Relaxed structures from a DFT study of these cases:
- C on O's site with added H near the interface of amorphous SiO2 on amorphous InGaZnO4
- C on O's site near the interface of amorphous SiO2 on amorphous InGaZnO4

They can include metastable forms and reference structures, such as a clean host or a free molecule. Learned potentials proposed many of the starting structures, and made any amorphous part.

A periodic cell (CGa20HIn20O149Si35Zn20, charge +5), relaxed in r2SCAN:
246
Lattice="11 0 0 0 11 0 0 0 26.3236" pbc="T T T"
O 7.467 9.409 0.087
O 4.652 10.092 0.143
O 6.738 1.602 0.18
Si 9.123 9.829 0.194
Zn 0.455 5.67 0.362
O 4.701 3.38 0.489
O 2.07 2.332 0.618
O 1.682 7.307 0.617
Ga 6.344 10.89 0.566
Zn 8.723 1.999 0.666
O 9.565 5.944 0.723
In 5.351 5.373 0.85
O 2.033 10.252 0.765
O 10.137 8.829 0.993
O 8.955 0.139 1.163
Zn 2.405 3.844 1.756
Ga 1.03 8.695 1.819
In 9.149 7.29 2.093
Zn 4.4 9.514 2.123
In 1.848 0.913 2.173
O 8.815 3.151 2.202
O 0.724 4.681 2.154
O 3.852 4.988 2.419
O 6.177 10.481 2.351
C 6.355 6.239 2.694
O 2.94 8.417 2.79
Ga 10.452 3.51 2.888
Zn 8.132 10.531 2.917
O 7.541 5.92 2.958
O 0.237 1.848 3.132
O 0.051 7.421 3.124
O 0.846 10.111 3.135
O 5.843 2.339 3.167
O 3.535 10.983 3.192
Ga 4.51 3.51 3.412
Zn 3.475 6.688 3.368
O 8.428 8.715 3.43
O 2.878 2.659 3.516
Zn 7.71 2.566 3.614
O 5.632 6.846 3.585
Zn 0.695 5.747 4.009
In 5.369 0.521 4.139
Ga 2.404 9.813 4.158
O 8.422 0.795 4.354
O 10.198 4.465 4.514
In 10.687 0.564 4.683
Zn 6.936 8.211 4.794
H 5.244 5.353 4.907
O 2.427 6.056 4.855
In 9.999 8.189 4.864
O 5.716 9.664 4.974
O 4.81 4.505 5.118
O 1.852 0.422 5.33
Ga 2.696 2.054 5.338
O 7.339 3.182 5.498
O 8.336 7.068 5.495
In 8.277 5.059 5.635
O 4.519 1.768 5.709
O 2.817 8.873 5.668
O 10.722 9.815 5.807
O 0.165 6.88 6.084
O 1.862 3.521 6.157
O 10.259 1.815 6.334
Zn 10.888 3.662 6.316
Ga 3.127 4.936 6.263
In 8.171 1.315 6.502
Ga 1.886 7.467 6.482
Zn 4.738 8.885 6.454
Ga 5.689 3.366 6.683
O 6.193 7.809 7.168
O 9.54 4.828 7.3
In 1.995 10.417 7.286
O 8.196 10.392 7.308
O 3.093 6.387 7.377
O 6.717 4.82 7.484
O 6.225 1.696 7.574
O 4.045 3.857 7.59
Ga 10.222 6.576 7.707
Zn 10.07 9.787 7.687
Ga 4.564 0.882 7.834
O 2.784 1.37 7.825
O 4.135 10.098 7.798
Ga 7.517 8.803 7.987
O 1.504 8.511 8.058
O 9.242 8.045 8.173
Zn 10.499 1.653 8.47
O 8.601 2.236 8.45
Ga 2.51 3.064 8.456
Zn 5.702 6.491 8.546
O 0.374 10.944 8.514
Ga 8.002 4.035 8.662
O 0.656 3.232 8.784
O 0.535 6.021 8.849
In 2.351 6.986 9.428
Ga 6.853 1.467 9.46
O 4.358 7.648 9.569
O 5.047 0.751 9.71
O 6.921 9.191 9.69
Ga 10.821 4.585 9.781
O 6.71 3.301 9.894
O 8.992 5.022 9.887
In 4.82 9.615 9.986
O 3.205 3.009 10.207
Zn 0.91 9.729 10.152
O 6.285 6.064 10.458
Zn 4.992 3.928 10.559
O 3.539 5.512 10.63
O 2.845 10.183 10.808
O 7.685 0.75 10.902
O 10.299 10.499 10.874
In 3.069 1.172 11.133
O 1.388 8.048 11.06
In 8.39 9.706 11.104
Ga 7.969 5.913 11.245
O 9.762 2.659 11.395
O 0.54 5.019 11.405
Ga 4.78 6.753 11.382
Zn 2.336 4.266 11.54
O 8.938 7.409 11.682
Ga 10.558 1.041 11.905
In 7.74 2.646 11.924
O 1.248 1.785 12.008
O 4.812 8.576 12.044
O 5.576 2.629 12.172
In 0.17 6.991 12.397
O 7.612 4.674 12.571
Zn 10.498 3.961 12.692
In 2.709 8.992 12.821
O 7.621 9.576 13.023
O 4.617 5.775 13.091
O 3.557 1.25 13.155
O 9.896 0.173 13.439
O 2.229 6.925 13.358
O 5.917 0.27 13.531
Si 5.098 1.673 13.472
O 2.482 4.231 13.463
Zn 8.537 7.942 13.645
Ga 5.775 9.283 13.583
O 10.171 5.64 13.667
O 10.429 8.508 13.677
O 1.359 10.292 13.71
Si 3.147 5.679 13.899
In 6.069 4.393 14.024
Zn 7.867 0.265 14.055
In 1.861 2.175 14.093
O 8.188 2.198 14.054
Si 10.835 10.007 14.15
O 10.813 2.791 14.171
O 6.587 7.753 14.376
O 4.076 9.291 14.503
O 5.251 2.66 14.706
Si 9.434 2.669 15.033
Si 9.743 5.585 15.238
O 3.451 5.72 15.473
O 8.652 6.8 15.455
O 9.051 4.159 15.55
O 6.405 5.399 15.693
Si 6.992 6.861 15.686
O 10.388 10.143 15.715
O 2.065 2.153 16.057
O 0.046 5.797 16.135
Si 4.026 9.774 16.085
O 5.395 10.633 16.212
O 9.699 1.659 16.254
O 7.892 10.865 16.379
O 2.734 10.643 16.461
Si 9.507 0.105 16.673
O 4.386 3.77 16.995
Si 3.593 5.157 16.997
O 6.604 7.609 17.047
O 4.14 8.541 17.107
Si 6.496 0.228 17.22
Si 2.444 1.09 17.184
O 6.295 1.822 17.393
O 2.094 5.001 17.599
Si 0.596 5.597 17.636
Si 4.953 2.593 17.923
O 4.461 6.15 17.939
Si 5.195 7.573 17.864
O 3.777 1.485 18.04
O 9.869 10.851 18.21
O 1.242 0.957 18.253
O 0.605 7.069 18.307
O 10.6 4.628 18.474
O 6.443 10.525 18.676
Si 10.884 0.787 19.084
O 10.051 2.16 19.299
O 5.644 8.083 19.336
O 5.352 3.243 19.364
Si 10.358 3.668 19.746
O 2.614 8.117 19.699
Si 1.128 7.464 19.767
Si 5.848 9.605 19.862
O 3.128 4.318 20.328
O 4.363 10.009 20.398
O 0.228 0.145 20.522
O 0.141 8.524 20.486
Si 4.684 4.023 20.584
O 0.68 3.581 20.671
O 9.146 4.251 20.7
O 1.199 6.141 20.693
O 5.36 5.476 20.911
Si 3.329 8.888 20.933
Si 1.757 4.688 21.07
O 6.785 9.653 21.18
Si 0.592 9.82 21.349
O 2.163 9.661 21.752
O 4.816 3.138 21.942
O 4.053 7.733 21.869
Si 5.024 6.471 22.124
Si 8.791 4.004 22.239
O 6.085 0.917 22.349
O 7.411 3.224 22.459
O 6.456 7.071 22.637
Si 6.715 10.459 22.583
O 1.963 4.692 22.681
Si 6.016 2.456 22.758
O 10.804 9.863 22.754
O 10.028 3.284 22.989
O 8.261 10.68 23.035
O 8.591 5.431 23.141
O 8.875 8.121 23.219
O 4.402 5.578 23.385
Si 7.867 6.888 23.375
Si 9.409 9.654 23.468
O 5.88 9.748 23.787
Si 2.988 4.91 23.871
O 5.68 2.595 24.344
Si 10.579 3.194 24.504
O 0.782 2.127 24.652
O 3.021 3.5 24.708
O 2.437 6.057 24.926
O 7.45 6.813 24.978
O 9.694 9.976 25.044
O 2.993 0.72 25.086
O 10.911 4.695 25.077
O 2.884 8.847 25.07
In 5.97 8.318 25.153
Si 2.263 2.188 25.303
O 9.248 2.847 25.4
In 8.697 4.996 25.487
Si 2.847 7.364 25.769
Si 3.088 10.287 25.835
Si 5.942 2.912 25.884
O 6.864 4.274 26.082
O 4.466 7.149 26.228

A periodic cell (CGa20HIn20O149Si35Zn20, charge +5), relaxed in r2SCAN:
246
Lattice="11 0 0 0 11 0 0 0 26.3236" pbc="T T T"
O 7.485 9.396 0.108
O 6.743 1.558 0.174
Si 9.135 9.847 0.172
O 4.635 10.041 0.17
O 4.688 3.311 0.421
Zn 0.51 5.617 0.355
O 1.7 7.285 0.599
Ga 6.32 10.849 0.556
Zn 8.711 2.008 0.678
O 2.063 2.332 0.652
O 2.004 10.229 0.749
In 5.279 5.287 0.751
O 9.626 5.854 0.759
O 10.18 8.829 0.911
O 9.011 0.152 1.152
Ga 1.053 8.69 1.808
Zn 2.459 3.777 1.877
In 9.196 7.321 1.994
Zn 4.401 9.431 2.145
In 1.804 0.879 2.157
O 8.81 3.164 2.22
O 0.771 4.666 2.181
C 6.284 6.441 2.347
O 6.192 10.491 2.359
O 3.909 4.966 2.475
O 7.448 6.159 2.721
O 2.858 8.401 2.797
Ga 10.457 3.526 2.892
Zn 8.168 10.642 2.89
O 5.581 7.305 3.019
O 0.021 7.429 3.127
O 0.807 10.122 3.119
O 0.242 1.869 3.15
O 5.817 2.386 3.247
O 3.504 10.949 3.159
Zn 3.425 6.661 3.332
O 8.508 8.796 3.325
Zn 7.682 2.614 3.635
O 2.908 2.673 3.609
Ga 4.537 3.601 3.653
Zn 0.689 5.766 3.988
In 5.322 0.529 4.097
Ga 2.353 9.824 4.157
Zn 6.87 8.298 4.282
O 8.407 0.849 4.379
O 10.213 4.482 4.535
In 10.655 0.599 4.702
O 2.403 6.066 4.87
In 9.904 8.185 4.855
O 5.752 9.672 4.944
O 4.777 4.427 5.303
O 1.782 0.404 5.354
Ga 2.674 2.018 5.371
O 8.075 7.125 5.41
O 7.38 3.284 5.527
In 8.348 5.111 5.601
O 2.834 8.883 5.649
O 4.42 1.498 5.771
O 10.616 9.824 5.762
O 0.11 6.914 6.064
O 1.944 3.51 6.315
Ga 3.239 4.946 6.272
O 10.258 1.85 6.367
Zn 10.92 3.681 6.435
Ga 1.894 7.44 6.407
Zn 4.766 8.953 6.385
In 8.164 1.421 6.524
H 6.963 7.438 6.558
Ga 5.742 3.567 6.729
O 6.351 7.874 7.231
O 9.536 4.906 7.31
In 2.045 10.409 7.316
O 3.116 6.409 7.357
O 8.238 10.542 7.443
O 6.231 1.841 7.534
O 6.744 4.985 7.568
Ga 4.585 0.931 7.715
Ga 10.275 6.62 7.747
Zn 10.133 9.822 7.654
O 4.122 3.883 7.825
O 4.217 10.102 7.783
O 2.777 1.34 7.888
O 1.486 8.495 7.984
O 9.259 8.092 8.12
Ga 7.614 8.984 8.145
Ga 2.427 3.054 8.399
O 8.589 2.32 8.494
O 0.405 10.952 8.533
Zn 10.446 1.624 8.554
Zn 5.755 6.533 8.646
O 0.572 3.249 8.75
Ga 8.012 4.115 8.709
O 0.571 6.03 8.869
In 2.38 7.055 9.394
Ga 6.819 1.563 9.461
O 4.4 7.712 9.513
O 5.051 0.808 9.644
Ga 10.834 4.599 9.818
O 6.929 9.225 9.794
O 6.636 3.4 9.882
Zn 4.828 4.077 9.94
O 9.016 5.073 9.928
In 4.816 9.678 9.995
O 3.107 3.063 10.18
Zn 0.92 9.81 10.214
O 6.346 6.203 10.513
O 3.57 5.579 10.568
O 2.862 10.244 10.804
O 7.668 0.817 10.885
O 10.3 10.598 10.875
O 1.407 8.097 11.047
In 3.127 1.241 11.124
In 8.407 9.816 11.193
Ga 8 5.942 11.314
O 9.773 2.699 11.425
O 0.583 5.044 11.419
Ga 4.808 6.768 11.427
Zn 2.402 4.326 11.551
O 8.996 7.433 11.709
Ga 10.585 1.099 11.969
O 1.284 1.805 12.027
In 7.741 2.675 11.961
O 4.796 8.598 12.052
O 5.65 2.555 12.286
In 0.181 7.016 12.386
O 7.616 4.694 12.606
Zn 10.562 3.976 12.722
In 2.72 9.029 12.841
O 4.589 5.792 13.098
O 7.642 9.576 13.079
O 3.582 1.19 13.154
O 2.222 6.951 13.361
O 9.894 0.165 13.45
Si 5.115 1.611 13.54
O 2.481 4.249 13.475
O 5.923 0.206 13.643
Ga 5.778 9.256 13.615
O 10.201 5.647 13.672
Zn 8.566 7.941 13.668
O 10.462 8.514 13.7
O 1.367 10.325 13.728
Si 3.128 5.705 13.918
In 5.988 4.315 13.97
Zn 7.864 0.261 14.147
In 1.906 2.16 14.101
O 8.202 2.189 14.088
O 10.833 2.755 14.171
Si 10.847 10.017 14.17
O 6.576 7.698 14.329
O 4.075 9.262 14.539
O 5.177 2.607 14.779
Si 9.459 2.66 15.05
Si 9.755 5.586 15.236
O 8.636 6.778 15.436
O 3.432 5.735 15.491
O 9.099 4.151 15.568
O 6.4 5.331 15.627
Si 6.967 6.798 15.637
O 10.398 10.143 15.735
O 2.06 2.143 16.07
O 0.049 5.832 16.139
Si 4.024 9.752 16.118
O 9.719 1.654 16.278
O 5.4 10.592 16.272
O 7.902 10.867 16.396
O 2.74 10.638 16.482
Si 9.522 0.103 16.697
O 4.367 3.761 16.998
Si 3.575 5.146 17.008
O 6.57 7.555 16.993
O 4.115 8.514 17.136
Si 2.449 1.086 17.201
Si 6.506 0.216 17.253
O 6.296 1.809 17.412
O 2.078 4.989 17.608
Si 0.585 5.599 17.639
Si 4.955 2.594 17.924
Si 5.191 7.541 17.855
O 4.453 6.123 17.957
O 3.78 1.485 18.059
O 9.878 10.835 18.232
O 1.247 0.95 18.27
O 0.602 7.063 18.325
O 10.578 4.625 18.459
O 6.491 10.516 18.711
Si 10.89 0.78 19.102
O 10.045 2.148 19.3
O 5.681 8.053 19.312
O 5.366 3.268 19.351
Si 10.364 3.658 19.731
O 2.628 8.074 19.718
Si 1.13 7.45 19.783
Si 5.87 9.566 19.861
O 3.162 4.373 20.337
O 4.379 9.975 20.372
O 0.236 0.148 20.544
O 0.158 8.528 20.491
O 0.714 3.56 20.614
Si 4.714 4.041 20.583
O 9.171 4.24 20.706
O 1.176 6.129 20.715
O 5.419 5.476 20.945
Si 3.348 8.867 20.933
Si 1.763 4.677 21.056
O 6.774 9.571 21.202
Si 0.618 9.818 21.357
O 2.191 9.659 21.746
O 4.833 3.122 21.919
O 4.08 7.727 21.884
Si 8.807 3.982 22.241
Si 5.032 6.455 22.157
O 6.105 0.887 22.276
O 7.426 3.201 22.456
Si 6.745 10.443 22.566
Si 6.03 2.418 22.721
O 1.939 4.631 22.668
O 6.435 7.058 22.762
O 10.845 9.837 22.771
O 8.307 10.686 22.941
O 10.042 3.254 22.989
O 8.605 5.414 23.136
O 8.88 8.121 23.21
O 4.373 5.542 23.378
Si 7.903 6.869 23.406
Si 9.424 9.658 23.441
O 5.961 9.785 23.837
Si 2.95 4.892 23.859
O 5.682 2.501 24.306
Si 10.591 3.159 24.506
O 0.79 2.091 24.676
O 2.997 3.506 24.727
O 2.381 6.07 24.864
O 7.538 6.805 25.023
O 2.862 8.855 25.042
O 9.659 10.024 25.012
O 3.016 0.723 25.124
O 10.929 4.657 25.074
In 5.996 8.273 25.123
Si 2.267 2.183 25.337
O 9.256 2.82 25.401
In 8.715 4.961 25.515
Si 2.829 7.36 25.716
Si 5.948 2.85 25.837
Si 3.082 10.272 25.84
O 6.859 4.219 26.018
O 4.449 7.112 26.129

A periodic cell (CGa20HIn20O149Si35Zn20, charge +4, net moment 1 μB), relaxed in r2SCAN:
246
Lattice="11 0 0 0 11 0 0 0 26.3236" pbc="T T T"
O 7.497 9.434 0.116
O 6.768 1.586 0.161
Si 9.152 9.867 0.176
O 4.666 10.048 0.173
O 4.707 3.33 0.422
Zn 0.507 5.641 0.375
O 1.698 7.309 0.571
Ga 6.333 10.891 0.589
Zn 8.731 2.039 0.691
O 2.08 2.37 0.668
In 5.27 5.317 0.719
O 9.621 5.907 0.737
O 2.018 10.259 0.751
O 10.191 8.848 0.917
O 9.045 0.183 1.138
Ga 1.058 8.713 1.811
Zn 2.458 3.81 1.911
In 9.207 7.344 2.02
In 1.838 0.898 2.17
O 8.822 3.192 2.227
O 0.77 4.699 2.189
C 6.283 6.58 2.214
Zn 4.482 9.378 2.201
O 6.233 10.548 2.38
O 3.937 5.012 2.477
O 7.401 6.224 2.664
O 5.637 7.544 2.798
O 2.844 8.405 2.795
Ga 10.472 3.534 2.906
Zn 8.205 10.683 2.89
O 0.031 7.449 3.141
O 0.819 10.145 3.123
O 0.278 1.891 3.165
O 5.833 2.418 3.243
O 3.536 10.939 3.158
Zn 3.318 6.653 3.313
O 8.534 8.839 3.333
O 2.941 2.702 3.602
Zn 7.699 2.63 3.654
Ga 4.57 3.644 3.658
Zn 0.647 5.786 4.035
In 5.332 0.564 4.115
Ga 2.366 9.831 4.156
Zn 6.881 8.336 4.264
O 8.451 0.873 4.384
O 10.215 4.472 4.555
In 10.673 0.606 4.712
O 2.381 6.063 4.889
In 9.9 8.214 4.879
O 5.712 9.67 4.922
O 4.777 4.453 5.319
O 1.81 0.426 5.351
Ga 2.682 2.048 5.356
O 8.05 7.151 5.401
O 7.361 3.263 5.56
In 8.316 5.119 5.597
O 2.816 8.886 5.659
O 4.427 1.551 5.797
O 10.679 9.828 5.793
O 0.098 6.915 6.08
O 1.943 3.511 6.332
Ga 3.232 4.953 6.282
O 10.268 1.844 6.394
Zn 10.904 3.685 6.422
Ga 1.878 7.45 6.428
Zn 4.754 8.947 6.381
In 8.16 1.414 6.53
H 6.936 7.442 6.537
Ga 5.727 3.543 6.733
O 6.33 7.864 7.227
O 9.509 4.902 7.319
In 2.025 10.416 7.306
O 3.097 6.409 7.373
O 8.234 10.521 7.421
O 6.221 1.818 7.576
O 6.719 4.97 7.597
Ga 4.571 0.927 7.736
Zn 10.121 9.821 7.666
O 4.115 3.88 7.843
Ga 10.252 6.609 7.753
O 4.213 10.098 7.787
O 2.768 1.323 7.945
O 1.491 8.504 8.016
O 9.249 8.087 8.146
Ga 7.599 8.969 8.128
Ga 2.418 3.052 8.402
Zn 10.45 1.63 8.537
O 8.584 2.306 8.509
Zn 5.75 6.513 8.643
O 0.396 10.949 8.552
Ga 8.007 4.101 8.71
O 0.57 3.25 8.766
O 0.551 6.038 8.886
In 2.375 7.041 9.402
Ga 6.811 1.549 9.473
O 4.4 7.693 9.524
O 5.032 0.796 9.684
Ga 10.829 4.599 9.822
O 6.917 9.217 9.782
O 6.636 3.386 9.91
Zn 4.822 4.07 9.917
O 9.008 5.045 9.949
In 4.804 9.662 9.986
O 3.102 3.058 10.192
Zn 0.918 9.779 10.187
O 6.346 6.197 10.524
O 3.564 5.57 10.578
O 2.853 10.217 10.816
O 7.663 0.799 10.896
O 10.301 10.544 10.903
In 3.124 1.22 11.1
O 1.403 8.079 11.064
In 8.395 9.787 11.171
Ga 7.995 5.924 11.321
O 9.774 2.667 11.443
O 0.579 5.028 11.428
Ga 4.805 6.756 11.425
Zn 2.401 4.313 11.555
O 8.994 7.413 11.72
Ga 10.581 1.062 11.963
O 1.28 1.768 12.03
In 7.743 2.673 11.951
O 4.792 8.583 12.056
O 5.663 2.557 12.322
In 0.173 6.999 12.392
O 7.618 4.684 12.624
Zn 10.567 3.949 12.723
In 2.708 9.015 12.822
O 3.584 1.172 13.137
O 4.583 5.78 13.106
O 7.634 9.559 13.065
O 2.212 6.936 13.373
O 9.899 0.151 13.471
O 2.478 4.231 13.482
Si 5.109 1.594 13.551
Ga 5.769 9.244 13.608
O 5.921 0.191 13.655
O 10.201 5.622 13.678
Zn 8.558 7.931 13.666
O 10.456 8.494 13.719
O 1.368 10.302 13.75
Si 3.121 5.69 13.921
In 5.972 4.285 13.96
Zn 7.871 0.25 14.11
In 1.905 2.131 14.089
O 8.201 2.177 14.093
O 10.837 2.746 14.189
Si 10.847 9.996 14.184
O 6.57 7.694 14.339
O 4.064 9.249 14.534
O 5.147 2.584 14.796
Si 9.457 2.643 15.054
Si 9.746 5.565 15.236
O 8.625 6.755 15.435
O 3.42 5.722 15.498
O 9.095 4.132 15.581
O 6.385 5.311 15.616
Si 6.958 6.775 15.632
O 10.401 10.124 15.751
O 2.06 2.114 16.06
O 0.035 5.821 16.146
Si 4.015 9.731 16.111
O 9.714 1.639 16.285
O 5.39 10.574 16.268
O 7.9 10.846 16.392
O 2.731 10.609 16.496
Si 9.515 0.087 16.697
O 4.354 3.749 17.006
Si 3.564 5.133 17.011
O 6.569 7.52 16.999
O 4.116 8.491 17.127
Si 6.502 0.201 17.236
Si 2.443 1.065 17.197
O 6.291 1.794 17.391
O 2.065 4.976 17.613
Si 0.574 5.588 17.642
Si 4.951 2.573 17.913
Si 5.188 7.522 17.854
O 4.44 6.109 17.965
O 3.776 1.464 18.053
O 9.867 10.827 18.237
O 1.239 0.944 18.269
O 0.598 7.056 18.324
O 10.568 4.619 18.471
O 6.489 10.507 18.697
Si 10.882 0.771 19.102
O 10.038 2.14 19.309
O 5.378 3.234 19.342
O 5.678 8.047 19.307
Si 10.354 3.65 19.741
O 2.631 8.082 19.702
Si 1.142 7.439 19.778
Si 5.875 9.562 19.851
O 3.154 4.3 20.303
O 4.386 9.974 20.366
O 0.234 0.13 20.539
O 0.167 8.506 20.5
O 0.704 3.548 20.622
Si 4.712 4.01 20.565
O 9.168 4.238 20.72
O 1.213 6.11 20.694
O 5.383 5.463 20.9
Si 3.355 8.864 20.923
Si 1.776 4.65 21.042
O 6.794 9.582 21.177
Si 0.622 9.805 21.357
O 2.198 9.655 21.737
O 4.851 3.111 21.91
O 4.083 7.718 21.863
Si 5.045 6.447 22.124
O 6.121 0.884 22.282
Si 8.817 3.988 22.262
O 7.44 3.198 22.471
O 1.972 4.616 22.648
Si 6.758 10.434 22.555
Si 6.042 2.415 22.727
O 6.473 7.035 22.652
O 10.854 9.828 22.77
O 8.318 10.678 22.934
O 10.062 3.27 23
O 8.612 5.419 23.155
O 8.89 8.115 23.206
O 4.4 5.543 23.358
Si 7.888 6.879 23.39
Si 9.431 9.649 23.443
Si 2.965 4.925 23.846
O 5.967 9.744 23.795
O 5.677 2.507 24.306
Si 10.614 3.188 24.52
O 0.819 2.124 24.684
O 3.007 3.56 24.749
O 2.375 6.141 24.784
O 7.487 6.826 24.993
O 2.867 8.906 25.034
O 9.67 10.019 25.009
O 10.951 4.688 25.077
O 3.053 0.767 25.151
In 5.992 8.328 25.188
Si 2.293 2.225 25.36
O 9.277 2.849 25.409
In 8.72 4.99 25.512
Si 2.817 7.4 25.683
Si 5.961 2.871 25.833
Si 3.106 10.305 25.858
O 6.863 4.245 25.99
O 4.426 7.132 26.098

A periodic cell (CGa20HIn20O149Si35Zn20, charge +5), relaxed in r2SCAN:
246
Lattice="11 0 0 0 11 0 0 0 26.3236" pbc="T T T"
O 6.708 1.562 0.128
O 7.378 9.385 0.092
Si 9.053 9.727 0.205
O 4.503 10.121 0.204
O 4.619 3.289 0.424
Zn 0.433 5.638 0.516
Ga 6.226 10.862 0.534
Zn 8.691 1.939 0.65
O 1.663 7.264 0.607
O 2.049 2.316 0.663
In 5.168 5.295 0.734
O 1.877 10.194 0.71
O 9.986 8.666 1.036
O 9.011 0.09 1.112
O 9.553 5.727 1.123
O 6.78 6.591 1.795
Zn 2.522 3.715 1.934
Ga 0.88 8.627 1.864
In 1.663 0.82 2.082
Zn 4.121 9.489 2.082
O 8.835 3.101 2.2
O 0.853 4.649 2.229
In 9.027 7.218 2.334
C 6.21 7.627 2.253
O 6.215 10.616 2.341
H 6.797 8.527 2.449
O 4.028 5.037 2.48
O 4.985 7.704 2.469
O 2.571 8.423 2.844
Ga 10.471 3.532 2.881
Zn 8.153 10.69 2.89
O 0.658 10.154 3.134
O 3.401 10.971 3.142
O 0.287 1.899 3.182
O 5.845 2.407 3.242
O 0.004 7.372 3.182
Zn 3.238 6.679 3.272
O 8.533 8.936 3.545
Zn 7.714 2.576 3.639
O 2.984 2.777 3.658
Ga 4.622 3.654 3.696
In 5.275 0.524 4.047
Zn 0.664 5.712 4.105
Ga 2.234 9.853 4.178
O 8.482 0.863 4.393
O 10.24 4.389 4.561
In 10.655 0.605 4.718
O 8.277 6.802 4.694
O 2.434 6.037 4.882
In 10.045 8.22 4.899
O 5.729 9.662 4.901
Zn 7.099 8.374 4.981
O 1.797 0.446 5.343
O 4.853 4.469 5.336
Ga 2.703 2.047 5.367
O 7.384 3.205 5.542
O 2.817 8.906 5.642
In 8.334 5.041 5.686
O 4.45 1.511 5.76
O 10.809 9.821 5.826
O 0.177 6.854 6.059
O 1.983 3.525 6.346
Ga 3.295 4.95 6.287
O 10.288 1.815 6.414
Zn 10.956 3.639 6.419
Ga 1.944 7.439 6.419
Zn 4.747 8.944 6.39
In 8.18 1.395 6.54
Ga 5.773 3.524 6.738
O 6.36 7.905 7.005
O 9.598 4.865 7.319
In 2.018 10.406 7.298
O 8.272 10.444 7.262
O 3.171 6.417 7.363
O 6.829 4.95 7.523
O 6.238 1.794 7.565
Ga 4.575 0.919 7.708
Ga 10.337 6.571 7.742
Zn 10.138 9.792 7.676
O 4.168 3.872 7.829
O 4.185 10.106 7.784
O 2.773 1.341 7.873
O 9.239 8.021 7.892
O 1.499 8.473 7.988
Ga 7.566 8.917 7.993
Ga 2.445 3.049 8.407
O 8.601 2.287 8.508
Zn 5.83 6.652 8.504
Zn 10.468 1.61 8.568
O 0.405 10.922 8.558
Ga 8.04 4.083 8.726
O 0.596 3.224 8.781
O 0.609 6.009 8.891
In 2.407 7.065 9.397
Ga 6.79 1.564 9.485
O 4.436 7.722 9.495
O 5.028 0.808 9.665
O 6.971 9.248 9.679
Ga 10.865 4.576 9.838
O 6.644 3.405 9.877
Zn 4.848 4.132 9.889
O 9.05 5.058 9.923
In 4.838 9.682 9.975
O 3.139 3.073 10.179
Zn 0.95 9.826 10.243
O 6.379 6.215 10.411
O 3.588 5.597 10.557
O 2.889 10.247 10.835
O 7.671 0.814 10.882
O 10.316 10.6 10.894
O 1.428 8.1 11.043
In 3.179 1.252 11.138
In 8.413 9.805 11.127
Ga 8.012 5.955 11.27
O 9.801 2.698 11.431
O 0.614 5.041 11.433
Ga 4.856 6.784 11.367
Zn 2.44 4.334 11.55
O 9.01 7.444 11.669
Ga 10.618 1.101 11.982
O 1.321 1.802 12.037
In 7.769 2.683 11.958
O 4.849 8.607 12.031
O 5.685 2.543 12.283
In 0.212 7.019 12.384
O 7.619 4.715 12.57
Zn 10.584 3.982 12.729
In 2.761 9.039 12.837
O 7.667 9.59 13.024
O 4.634 5.822 13.068
O 3.621 1.199 13.175
O 2.256 6.967 13.355
O 9.932 0.178 13.471
O 2.537 4.266 13.474
Si 5.157 1.623 13.553
Zn 8.584 7.952 13.636
Ga 5.817 9.272 13.6
O 5.965 0.218 13.676
O 10.206 5.659 13.66
O 10.473 8.515 13.685
O 1.394 10.307 13.739
Si 3.179 5.729 13.902
In 6.018 4.346 13.96
Zn 7.915 0.271 14.107
In 1.946 2.183 14.108
O 8.243 2.206 14.083
O 10.873 2.769 14.178
Si 10.872 10.009 14.175
O 6.633 7.737 14.341
O 4.121 9.274 14.535
O 5.225 2.636 14.778
Si 9.497 2.665 15.055
Si 9.786 5.598 15.233
O 8.677 6.792 15.45
O 3.491 5.768 15.476
O 9.141 4.159 15.575
O 6.433 5.362 15.618
Si 7.013 6.825 15.647
O 10.405 10.123 15.736
O 2.082 2.157 16.079
O 0.097 5.851 16.113
Si 4.064 9.767 16.115
O 9.754 1.644 16.271
O 5.428 10.617 16.295
O 7.924 10.875 16.433
O 2.779 10.655 16.472
Si 9.544 0.095 16.699
O 4.395 3.785 16.982
Si 3.623 5.181 16.995
O 6.614 7.578 17.007
O 4.151 8.529 17.136
Si 2.486 1.096 17.2
Si 6.53 0.24 17.28
O 6.326 1.836 17.433
O 2.125 5.04 17.598
Si 0.621 5.62 17.618
Si 4.981 2.627 17.922
Si 5.233 7.567 17.863
O 4.505 6.143 17.958
O 3.811 1.514 18.061
O 9.924 10.817 18.229
O 1.298 0.93 18.279
O 0.597 7.076 18.326
O 10.624 4.618 18.415
O 6.488 10.555 18.751
Si 10.93 0.769 19.092
O 10.088 2.141 19.255
O 5.374 3.332 19.343
O 5.703 8.085 19.327
Si 10.41 3.648 19.683
O 2.61 8.078 19.739
Si 1.107 7.461 19.792
Si 5.866 9.596 19.893
O 3.199 4.484 20.376
O 4.363 9.98 20.396
O 0.138 8.541 20.502
O 0.254 0.16 20.55
O 0.769 3.554 20.56
Si 4.743 4.096 20.59
O 9.214 4.212 20.652
O 1.135 6.138 20.724
O 5.484 5.512 20.993
Si 3.328 8.873 20.953
Si 1.761 4.7 21.052
O 6.752 9.608 21.253
Si 0.598 9.828 21.373
O 2.168 9.65 21.778
O 4.845 3.145 21.902
O 4.066 7.732 21.903
Si 8.811 3.997 22.183
Si 5.01 6.463 22.197
O 6.065 0.906 22.357
O 7.457 3.161 22.373
Si 6.703 10.462 22.631
Si 6.043 2.46 22.718
O 1.888 4.627 22.67
O 10.799 9.873 22.775
O 6.365 7.083 22.926
O 10.041 3.337 23.007
O 8.553 5.437 22.971
O 8.845 8.118 23.122
O 8.254 10.68 23.075
O 4.33 5.521 23.375
Si 7.924 6.842 23.386
Si 9.396 9.626 23.465
Si 2.909 4.873 23.854
O 5.873 9.808 23.879
O 5.716 2.658 24.3
Si 10.496 3.267 24.548
O 2.957 3.482 24.712
O 0.683 2.192 24.754
O 2.35 6.045 24.866
O 7.658 6.786 25.029
In 6.015 8.204 25.04
O 2.825 8.828 25.041
O 2.87 0.707 25.074
O 9.659 9.815 25.063
O 10.793 4.767 25.178
Si 2.191 2.192 25.341
O 9.146 2.899 25.415
Si 2.78 7.337 25.714
In 8.667 5.018 25.762
Si 2.975 10.27 25.815
Si 5.912 2.877 25.862
O 4.436 7.079 26.092
O 6.78 4.277 26.157
